{"compound": "CH₄/Ge(100)-(2×1)-H (one H bonded to each dimer atom)", "system": "adsorbed as the whole molecule, 0.78 per square nanometre", "method": "r2SCAN+rVV10", "shortest nonbonded distance from adsorbate H to surface Ge [Å]": 3.39, "largest change in C-H bond length on adsorption [Å]": 0.002}
{"compound": "dissociative attachment of a free electron to GeHF₃ (gas phase, products GeF₃⁻ and H)", "method": "B2GP-PLYP-D3(BJ)//ωB97X-D3(BJ)", "remark": "not checked against measurements", "thermochemical threshold energy at 0 K [eV]": -0.15}
{"compound": "H/O/TiN(111) with a full O layer on the next-layer N sites and an H:O ratio of 1:3, H sitting on O", "system": "reaction OH* + H2 → H* + H2O, supercell area 0.93 nm², p_gas = 10 Pa", "method": "transition-state theory on rev-vdW-DF2//r2SCAN+rVV10", "remark": "r2SCAN+rVV10 missed its lab check on barriers", "Arrhenius activation energy of the reaction from the adsorbed state (250 °C) [eV]": 2.63, "log10 of the rate constant of the reaction from the adsorbed state in s⁻¹ (250 °C)": -14.8, "log10 of the reverse rate constant in s⁻¹ (250 °C)": -2.8, "log10 of the reaction probability per collision (250 °C)": -27.6}
{"compound": "first transition state in the aqueous cleavage of the Ge-O bond of Ge(OH)3-OGeH3 (a cluster model of GeO2) by H2O2 (keeping its O-O bond)", "system": "3 further explicit waters, etchant at 1 mol/L, associative path; at this point: Ge-O forms", "method": "B3LYP-D4/C-PCM", "remark": "the vibrations don't confirm a saddle", "Ge-O distance (bond to the leaving group) [Å]": 1.773, "Ge-O distance (forming bond) [Å]": 2.341, "angle between the forming bond and the bond to the leaving group [degrees]": 79}